Computed values

We ran PBEsol on CoSrSeO6 in P312 and found that its ΔH_f is -1.5 eV/atom.

We ran r²SCAN on a (001) slab of Ti-Nb-Ru-Al compound TiNb2Ru6Al3 in Immm (19.4 Å film) and found that its nearest-neighbor distance averaged over all atoms is 2.609 Å, its vertical distance between the film's topmost and bottommost nuclei is 17.37 Å and its separation of the closest pair of atoms is 2.535 Å.

We ran BEEF-vdW on CaNiPt3O8 in R-3m and found that its maximum local spin moment is 1.585 μ_B.

We ran SCAN on cadmium at the aluminum position (site 2 of 4) in scandium indium aluminum nitride ScIn3Al4N8 in P3m1 (25% Cd) and found that its calculated energy separation between the highest filled and lowest empty states is 0.000 eV.

When silver at the aluminum position in MgAl2O4 (magnesium aluminum oxide) in I4_1/amd (1 in 8) is calculated with r²SCAN, the net spin magnetic moment per cell is 1.999 μ_B and the maximum local spin moment is 0.735 μ_B.

When CsO (caesium peroxide) in Cmce is calculated with HSE06, the a-axis lattice constant is 7.553 Å, the cell length b is 7.765 Å and the cell length c is 7.233 Å.

We ran r²SCAN on a neutral scandium-on-gold antisite defect (next to 5 Au, 3 Sc and 2 Zr) in Sc-Zr-Au compound ScZr2Au6 in C2/m (27-atom cell) and found that its mean outward relaxation of the nearest neighbours around the defect is 0.047 Å and its largest displacement of a host atom is 0.318 Å.

We ran PBEsol on a neutral vacant nitrogen site (next to 6 Zr) in hafnium zirconium vanadium nitride HfZr2V2N5 in R-3m (40-atom cell) and found that its N(E) within ~0.4 eV of E_F is 0.477 states/eV per atom, its electron spin polarization in an energy window around E_F is -1.07 %, its net spin magnetic moment per cell is 0.959 μ_B and its maximum local spin moment is 1.024 μ_B.

When a neutral vacant indium site (site 1 of 3) in indium gallium nitride In5GaN6 in R3 (24-atom cell) is calculated with r²SCAN, the mean outward relaxation of the nearest neighbours around the defect is 0.258 Å and the largest displacement of a host atom is 0.347 Å.

When a (001) slab of sodium ruthenium bismuth oxide NaRuBi2O6 in P2_1/c (4.0 Å film) is calculated with HISS (remark: not the ground state), the maximum local spin moment is 1.820 μ_B.

When a (001) slab of potassium sodium thorium oxide K2Na2ThO4 in C2/m (21.3 Å film) is calculated with r²SCAN+D3(BJ)-ATM, the VBM depth below vacuum is 2.8 eV.

When a (110) slab of Ru-Rh-Ni-Al compound RuRh2NiAl4 in P4mm (8.4 Å film) is calculated with HSE06 (remark: doubtful: it includes the strain energy of another functional's geometry), the surface formation energy is 2.2 J m-2.